Formula  Space group  System  Functional  Remark  Result  experiment
PtPd2Zn6  C2/m, No. 12  -1.5% (001) biaxial strain  BEEF-vdW  -  mean density of states in a window of roughly ±0.2 eV centred on E_F 0.261 states/eV per atom  -
Ti6O  P-31m, No. 162  uniaxial strain ∥ [0001]: +2%  r²SCAN  -  mean density of states in a window of roughly ±0.2 eV centred on E_F 0.729 states/eV per atom; total energy per atom referenced to zero strain 4.830 meV per atom; uniaxial stress (tension positive) 4.815 GPa  -
TaMnCo6  P4/mmm  on the lattice of TaMnRh6  r²SCAN  -  mean density of states in a window of roughly ±0.2 eV centred on E_F 0.913 states/eV per atom; spin polarization ratio near the Fermi energy -26.51 %; maximum site-projected spin moment 3.926 Bohr magnetons  -
NbW2Pt2Al4  C222  -  optB86b-vdW  doubtful: the average over energy may be far from the value at the Fermi level itself, and can even change the other way  mean density of states in a window of roughly ±0.2 eV centred on E_F 0.705 states/eV per atom  -
beta-Cr2N  P-31m  -2.4% uniaxial strain along [0001], other dimensions held  r²SCAN  -  mean density of states in a window of roughly ±0.2 eV centred on E_F 0.954 states/eV per atom; total energy per atom referenced to zero strain 7.626 meV per atom; uniaxial stress (tension positive) -11.12 GPa  -
CdNi4Ga3  R-3m, No. 166  -  GGA-PBEsol  -  mean density of states in a window of roughly ±0.2 eV centred on E_F 0.434 states/eV per atom  -
Tl2Sc2As2O  I4/mmm, No. 139  same cell size and shape as K2Sc2As2O  rev-vdW-DF2  -  mean density of states in a window of roughly ±0.2 eV centred on E_F 0.172 states/eV per atom  -
Ti2ZrSe2Te4  P3m1, No. 156  -  DFT-LDA  -  mean density of states in a window of roughly ±0.2 eV centred on E_F 0.718 states/eV per atom  -
PdTe5  C2/m, No. 12  +1% (001) biaxial strain  HSE  -  mean density of states in a window of roughly ±0.2 eV centred on E_F 0.082 states/eV per atom  -
Hf3Ni4  I4/mmm, No. 139  same cell size and shape as Ti3Ni4  r²SCAN  -  mean density of states in a window of roughly ±0.2 eV centred on E_F 0.659 states/eV per atom  -
Zr6HgZn  Pm-3  -  OFR2  -  mean density of states in a window of roughly ±0.2 eV centred on E_F 0.892 states/eV per atom  -
WGe2  P6222, No. 180  -  MS1  -  mean density of states in a window of roughly ±0.2 eV centred on E_F 0.243 states/eV per atom  -
VMo6Cr  Cmmm, No. 65  -  optB88-vdW  -  mean density of states in a window of roughly ±0.2 eV centred on E_F 0.657 states/eV per atom  -
MnCo4In3  R-3m, No. 166  -  GGA-PBEsol  -  mean density of states in a window of roughly ±0.2 eV centred on E_F 0.716 states/eV per atom; spin polarization ratio near the Fermi energy 18.55 %; maximum site-projected spin moment 3.190 Bohr magnetons  -
Zr2Ni4GaSb  P-3m1, No. 164  -  r2SCAN+rVV10  -  mean density of states in a window of roughly ±0.2 eV centred on E_F 0.505 states/eV per atom  -
Ge3SnC4  Pm  -  r²SCAN  -  mean density of states in a window of roughly ±0.2 eV centred on E_F 0.243 states/eV per atom  -
SnZn3  Pm-3m, No. 221  same cell size and shape as SnNi3  WC  -  mean density of states in a window of roughly ±0.2 eV centred on E_F 0.227 states/eV per atom; average electron speed at the Fermi level 17.18 10⁵ m/s  -
HfAlGe  Cmcm, No. 63  -1.5% (001) biaxial strain  SOGGA  -  mean density of states in a window of roughly ±0.2 eV centred on E_F 0.419 states/eV per atom; total energy per atom referenced to zero strain 3.822 meV per atom; avg. in-plane stress (+ = tension) -2.394 GPa  -
Y2O  I41/amd, No. 141  -  OFR2  -  mean density of states in a window of roughly ±0.2 eV centred on E_F 0.660 states/eV per atom  -
Ni3AgCuGa3  Pmm2, No. 25  at 12 GPa  GGA-PBEsol  -  mean density of states in a window of roughly ±0.2 eV centred on E_F 0.455 states/eV per atom  -
Ba4PtAg  C2/m  -  GGA-PBEsol  -  mean density of states in a window of roughly ±0.2 eV centred on E_F 0.753 states/eV per atom  -
In2GaS  Cmcm, No. 63  under biaxial strain of -3% in the (010) plane, other dimensions fixed  r²SCAN  -  mean density of states in a window of roughly ±0.2 eV centred on E_F 0.314 states/eV per atom; avg. in-plane stress (+ = tension) -4.130 GPa  -
fcc Fe  -  uniaxial strain ∥ [110]: -1.5%  AM05  -  mean density of states in a window of roughly ±0.2 eV centred on E_F 1.123 states/eV per atom; average electron speed at the Fermi level 3.326 10⁵ m/s; spin polarization ratio near the Fermi energy -0.74 %; maximum site-projected spin moment 2.330 Bohr magnetons; total energy per atom referenced to zero strain -35.20 meV per atom; uniaxial stress (tension positive) 11.30 GPa  unstrained Fe (γ, Fm-3m): ordered moment = 0.7 μB (for Fe, neutron diffraction)
MgPd4Ag4  I4/mmm  -3% biaxial strain in the (110) plane  r²SCAN  -  mean density of states in a window of roughly ±0.2 eV centred on E_F 0.332 states/eV per atom; total energy per atom referenced to zero strain 13.11 meV per atom; avg. in-plane stress (+ = tension) -4.809 GPa  -
Ti4TaAl5  P4/mmm, No. 123  +1.6% (001) biaxial strain  r²SCAN  -  mean density of states in a window of roughly ±0.2 eV centred on E_F 0.747 states/eV per atom; total energy per atom referenced to zero strain 5.279 meV per atom; avg. in-plane stress (+ = tension) 3.443 GPa  -
Ni5Cu3  Cmmm  -  GGA-PBEsol  -  mean density of states in a window of roughly ±0.2 eV centred on E_F 1.238 states/eV per atom; spin polarization ratio near the Fermi energy -47.77 %; Hill shear modulus 82.68 GPa; E_VRH 218.8 GPa; maximum site-projected spin moment 0.441 Bohr magnetons; VRH Poisson's ratio 0.323  -
Cr2Pd2AgAu3  Fmmm, No. 69  -  rVV10  -  mean density of states in a window of roughly ±0.2 eV centred on E_F 0.570 states/eV per atom; spin polarization ratio near the Fermi energy 78.44 %; maximum site-projected spin moment 3.626 Bohr magnetons  -
La4PtSe3  Cmmm  +1% uniaxial strain along [010]  GGA-PBEsol  -  mean density of states in a window of roughly ±0.2 eV centred on E_F 0.639 states/eV per atom; total energy per atom referenced to zero strain 0.935 meV per atom; uniaxial stress (tension positive) 1.163 GPa  -
VNi2Ge  I4/mmm, No. 139  -  r²SCAN  -  mean density of states in a window of roughly ±0.2 eV centred on E_F 1.065 states/eV per atom; average electron speed at the Fermi level 1.837 10⁵ m/s; spin polarization ratio near the Fermi energy 19.37 %; maximum site-projected spin moment 1.031 Bohr magnetons  -
Pb  Im-3m  +1% uniaxial strain along [001]  r²SCAN  -  mean density of states in a window of roughly ±0.2 eV centred on E_F 0.569 states/eV per atom; average electron speed at the Fermi level 13.60 10⁵ m/s; total energy per atom referenced to zero strain -0.354 meV per atom; uniaxial stress (tension positive) -0.349 GPa  -
Fe5Pd  P-3m1, No. 164  -  r²SCAN  -  mean density of states in a window of roughly ±0.2 eV centred on E_F 0.701 states/eV per atom; spin polarization ratio near the Fermi energy -62.09 %; maximum site-projected spin moment 3.021 Bohr magnetons  -
Pt5NiGe3  Amm2, No. 38  at 12 GPa  MS-PBEl  -  mean density of states in a window of roughly ±0.2 eV centred on E_F 0.253 states/eV per atom  -